Simulation summary

formula  theory  specific resistance [fΩ m²]
Ru bicrystal boundary on (11-24)  r2SCAN (on a learned potential's structure, cutoff ev: 500, lead ang: 26, transmission mesh ang: 130)  0.682